compound	space group	system	functional	remark	result
MoVGe4	Cmme, No. 67	-	PBEsol	-	B0 164 GPa
Cu3Au-type Cu3Pd	-	Ru replacing Cu, 1 in 24	rev-vdW-DF2	doubtful	net magnetic moment of the simulation cell (spin only) 0.828 Bohr magnetons
RhYPO(1 0 1) surface	P4/nmm, No. 129	10.5 Å film	WC	doubtful: it includes the strain energy of another functional's geometry	surface formation energy 1.3 J m⁻²
chalcopyrite InCuTe2	-	Hf replacing In, 1 in 8	N12	doubtful: the moment doesn't fit the electron count, so bands are partly filled on this k-mesh	net magnetic moment of the simulation cell (spin only) 0.756 Bohr magnetons; maximum atom-resolved spin moment 0.255 Bohr magnetons
HgCdSSe(11-20) surface	P3m1, No. 156	4.2 Å film	HSE06	-	electron affinity 3.6 eV
MoCs2OBr5	I4mm, No. 107	-	HSE06	-	maximum atom-resolved spin moment 0.480 Bohr magnetons
Sr2Pd3InGe4	C222	Sb substituting for Ge (site 2 of 3), 1 in 12	PBEsol	-	ΔE_sub 0.0 eV
Cu3NiO6	Cmmm, No. 65	-	PBEsol+DMFT	-	largest screened d-shell local moment in the paramagnetic phase 1.167 Bohr magnetons; largest instantaneous d-shell magnetic moment 1.541 Bohr magnetons
GaCuIrV	-	slab model of the (110) surface, about 10 Å thick	r²SCAN	-	DOS near EF (about ±0.2 eV) 0.370 states/eV per atom; spin polarisation of the electronic states near the Fermi level -14.05 %; maximum atom-resolved spin moment 1.770 Bohr magnetons
HfLa4As5(1 0 0) surface	I4, No. 79	18.8 Å film	optB88-vdW	doubtful: it includes the strain energy of another functional's geometry	surface formation energy 1.1 J m⁻²
Al4NAs3	C2, No. 5	neutral interstitial Al, 48-atom cell, from the pure elements	r²SCAN	doubtful: it includes the strain energy of another functional's geometry	formation enthalpy 0.3 eV
AlTa6Ti8(10-11) surface	R-3, No. 148	11.8 Å film	HISS	-	vacuum work function 3.6 eV
Mg4IrPdGe2	P-6m2	Sn substituting for Ge (next to 3 Ir), 25% Sn	r2SCAN+D3(BJ)-ATM	-	DOS near EF (about ±0.4 eV) 0.187 states/eV per atom
Au8Cu	I4/mmm	-	BEEF-vdW	-	calculated VBM–CBM gap 0.0 eV
Ce4N2Se3	C2/c	-	r²SCAN	-	magnetic moment 0.4 Bohr magnetons per atom
Nb4InGaB2	P-6m2	neutral Ga-on-In antisite, 32-atom cell, from the pure elements	PBEsol	-	formation enthalpy -0.2 eV
AgLaSe2O8	P-3m1, No. 164	-	PBEsol	-	photon energy at which the absorption coefficient reaches 10 μm⁻¹ 3.402 eV; optical reflectivity at a wavelength of 589 nm 13.41 %; refractive index n (λ = 589 nm) 2.155; extinction coefficient k at 589 nm 0.040; refractive index n (λ = 193 nm) 2.201; extinction coefficient k at 193 nm 0.832
CdGeO3(0 0 1) surface	C2/c, No. 15	5.3 Å film	LDA	doubtful: it includes the strain energy of another functional's geometry	surface formation energy 1.0 J m⁻²
Fr2Zn2Te3	C2/m	(010) surface, 8.9 Å film	HSE12s	doubtful: the cells may differ in a second way, such as a distortion that only some of them made, so their differences needn't come from the stated change	calculated direct gap Eg,dir 2.449 eV
La5Zn2Te	I4/mcm	neutral Zn vacancy, 32-atom cell	HISS	-	DOS near EF (about ±0.4 eV) 0.807 states/eV per atom
Al3In5PSb7	Pm, No. 6	-	r²SCAN	-	unit-cell parameter a 7.752 Å; b 4.461 Å; lattice parameter c 14.85 Å
CoRuCaSi2	I-4m2, No. 119	neutral interstitial Co, 25-atom cell, from the pure elements	HSE06	doubtful: it includes the strain energy of another functional's geometry	formation enthalpy 2.2 eV
La8Sb4AsS3	C2/m, No. 12	-	r²SCAN	-	average bond length from As to its 6 closest atoms 3.134 Å; average bond length from Sb to its 6 closest atoms 3.178 Å
MgZn2F6	P-31m	(10-10) surface, 8.8 Å film	r²SCAN	-	electron affinity 3.0 eV